* NaCuSe in P4/nmm, lead replacing copper (Pb_{Cu}), substitution level 1/8: PBEsol average nearest-neighbor distance at the 4-coordinate dopant site 2.850 angstrom, relative variation of the volume per atom 11.23 %
* BeTeO₄ in I4̄, gold replacing beryllium (Au_{Be}), substitution level 1/5: r²SCAN average nearest-neighbor distance at the 4-coordinate dopant site 2.113 angstrom, relative variation of the volume per atom 7.776 %
* Li₃NbS₄ in P4̄3m, gallium replacing lithium (Ga_{Li}), 8.33% Ga-doped: r²SCAN average nearest-neighbor distance at the 4-coordinate dopant site 2.623 angstrom, relative variation of the volume per atom 3.458 %
* trigonal MgCd2ZnS4 in P3m1, No. 156, B substituting for Zn, 1 in every 4 substituted: r²SCAN average nearest-neighbor distance at the 4-coordinate dopant site 1.971 angstrom, relative variation of the volume per atom 1.628 %
* GeSi₂ in Cm, gallium replacing germanium (Ga_{Ge}) (site 1 of 3), 25% Ga-doped: PBEsol (remark: doubtful) average nearest-neighbor distance at the 4-coordinate dopant site 2.402 angstrom
* CaZrO₃ in P3m1, hafnium replacing zirconium (Hf_{Zr}), 1 in every 6, with +2% equibiaxial strain parallel to (0001) in the ordered crystal's frame: LDA (remark: doubtful) average nearest-neighbor distance at the 4-coordinate dopant site 2.053 angstrom
* LiHS in Pmc21, Mn substituting for Li, 12.5% Mn: PBEsol (remark: doubtful: the result may have an error that comes from the set-up or the analysis) average nearest-neighbor distance at the 4-coordinate dopant site 2.366 angstrom
* AlVC2 in R3m, Ga substituting for Al, 1 in 7: PBEsol (remark: doubtful) average nearest-neighbor distance at the 4-coordinate dopant site 2.022 angstrom
* SiGe in Cc, Ga substituting for Si (next to 1 Ge and 3 Si), 1 in 16: PBEsol (remark: doubtful) average nearest-neighbor distance at the 4-coordinate dopant site 2.410 angstrom
* Cd₂Zn₃S₅ in Cm, gallium replacing cadmium (Ga_{Cd}) (site 1 of 2), substitution level 1/6: PBE (remark: doubtful) average nearest-neighbor distance at the 4-coordinate dopant site 2.458 angstrom
* Si3CO8 in C2, In substituting for Si (site 2 of 2), 1 in 12: PBEsol average nearest-neighbor distance at the 4-coordinate dopant site 2.049 angstrom, relative variation of the volume per atom 3.739 %
* Ge₃Si₁₃ in Pm, gallium replacing silicon (Ga_{Si}) (site 7 of 13), 7.69% Ga-doped: PBE (remark: doubtful) average nearest-neighbor distance at the 4-coordinate dopant site 2.444 angstrom
* GeSi3O8 in C2, Ag substituting for Si (site 2 of 2), 1 in 6: PBEsol average nearest-neighbor distance at the 4-coordinate dopant site 1.945 angstrom, relative variation of the volume per atom 1.601 %
* InGaSe₂ in P3̄m1, lead replacing indium (Pb_{In}), doped with 25% lead and biaxially strained by -1.2% in the (0001) plane: PBE+D3(BJ) average nearest-neighbor distance at the 4-coordinate dopant site 2.877 angstrom, relative variation of the volume per atom 0.307 %